{"compound": "RbK2OsO4", "space_group": "I-4m2", "method": "GGA-PBEsol", "enthalpy of formation [eV/atom]": -1.39}
{"compound": "RbK2TeH", "space_group": "P4/mmm", "method": "HSE", "enthalpy of formation [eV/atom]": -0.76}
{"compound": "Ag2HgSnS2Se2", "space_group": "P1", "method": "GGA-PBEsol", "enthalpy of formation [eV/atom]": -0.20}
{"compound": "Cd3TeSe2", "space_group": "C2", "method": "r²SCAN", "remark": "doubtful: it includes the strain energy of another functional's geometry", "enthalpy of formation [eV/atom]": -0.58}
{"compound": "ScCu5", "space_group": "F-43m", "method": "r²SCAN", "enthalpy of formation [eV/atom]": -0.17}
{"compound": "PdAg8", "space_group": "I4/mmm", "method": "DFT-LDA", "remark": "doubtful: it includes the strain energy of another functional's geometry", "enthalpy of formation [eV/atom]": 0.01}
{"compound": "Ag7AuCuSn2", "space_group": "Cm", "method": "WC", "remark": "doubtful: it includes the strain energy of another functional's geometry", "enthalpy of formation [eV/atom]": -0.01}
{"compound": "Sc2Se3", "space_group": "R-3m", "method": "r2SCAN+D3(BJ)", "enthalpy of formation [eV/atom]": -1.93}
{"compound": "Ag3AuCu2Ga4", "space_group": "Amm2", "method": "GGA-PBEsol", "remark": "doubtful: it relaxed to a cell whose proportions differ from the given one's by over 8%", "enthalpy of formation [eV/atom]": -0.04}
{"compound": "orthorhombic CsPbBr3", "space_group": "Pnma", "method": "PET-MAD-S 1.6 (machine-learned potential)", "enthalpy of formation [eV/atom]": -1.62}
{"compound": "GaAl2N2P", "space_group": "Cm", "method": "GGA-PBEsol", "enthalpy of formation [eV/atom]": -0.68}
{"compound": "Cu4CaCdSi2Te8", "space_group": "Amm2", "method": "PET-OMat-S (machine-learned potential)", "enthalpy of formation [eV/atom]": -0.28}
{"compound": "eta-Ti3Cu3O", "method": "r²SCAN", "enthalpy of formation [eV/atom]": -0.91}
{"compound": "Mg4Ti2SiGeN8", "space_group": "Pm", "method": "DFT-LDA", "remark": "doubtful: it includes the strain energy of another functional's geometry", "enthalpy of formation [eV/atom]": -1.30}
{"compound": "GaAl2PAs2", "space_group": "Immm", "method": "DFT-LDA", "remark": "doubtful: it includes the strain energy of another functional's geometry", "enthalpy of formation [eV/atom]": -0.21}
{"compound": "ScHf2N3", "space_group": "P-3m1", "method": "PET-OMat-S (machine-learned potential)", "enthalpy of formation [eV/atom]": -1.92}
{"compound": "IrInO4", "space_group": "P2_1/c", "method": "revTPSS", "remark": "doubtful: it includes the strain energy of another functional's geometry", "enthalpy of formation [eV/atom]": -0.97}
{"compound": "Ca2BiAs", "space_group": "P4/mmm", "method": "HSE", "remark": "doubtful: it includes the strain energy of another functional's geometry", "enthalpy of formation [eV/atom]": -0.90}
{"compound": "LiMgPtSb", "space_group": "F-43m", "method": "r²SCAN", "enthalpy of formation [eV/atom]": -0.66}
{"compound": "Mg4HgSeTe4", "space_group": "I-4", "method": "PET-OMat-S+D3(BJ) (machine-learned potential)", "enthalpy of formation [eV/atom]": -0.74}
{"compound": "Cs2AgAuCl6", "space_group": "I4/mmm", "method": "MACE-MPA-0 (machine-learned potential)", "enthalpy of formation [eV/atom]": -1.21}
{"compound": "ScGe2", "space_group": "Cmcm", "method": "optB86b-vdW", "remark": "doubtful: it includes the strain energy of another functional's geometry", "enthalpy of formation [eV/atom]": -0.63}
{"compound": "Ba2IrCuO6", "space_group": "I4/m", "method": "MACE-MPA-0 (machine-learned potential)", "enthalpy of formation [eV/atom]": -1.67}
{"compound": "Zr3Ru2NiGa3", "space_group": "P-62m", "method": "HSE", "remark": "doubtful: it includes the strain energy of another functional's geometry", "enthalpy of formation [eV/atom]": -0.74}
{"compound": "RuCo3NiAg3", "space_group": "P1", "method": "r²SCAN", "remark": "doubtful", "enthalpy of formation [eV/atom]": 0.32}
{"compound": "ZrPd7As2", "space_group": "I4/mmm", "method": "vdW-DF2", "remark": "doubtful: it includes the strain energy of another functional's geometry", "enthalpy of formation [eV/atom]": -0.32}
{"compound": "Be2GeSiAs3P", "space_group": "P1", "method": "GGA-PBEsol", "enthalpy of formation [eV/atom]": -0.22}
{"compound": "SnSi4CGe4", "space_group": "P1", "method": "GGA-PBEsol", "enthalpy of formation [eV/atom]": 0.11}
{"compound": "La2PdO2", "space_group": "I4/mmm", "method": "r²SCAN", "enthalpy of formation [eV/atom]": -2.66}
{"compound": "RhMn3Te8", "space_group": "R-3m", "system": "2D slab, 1-layer slab", "method": "GGA-PBEsol", "remark": "doubtful: it includes the strain energy of another functional's geometry", "enthalpy of formation [eV/atom]": -0.13}
{"compound": "UPt2Sn", "space_group": "P6_3/mmc", "method": "MACE-MPA-0 (machine-learned potential)", "enthalpy of formation [eV/atom]": -0.53}
{"compound": "Ag2Al", "space_group": "C2/c", "method": "r2SCAN+rVV10", "enthalpy of formation [eV/atom]": -0.05}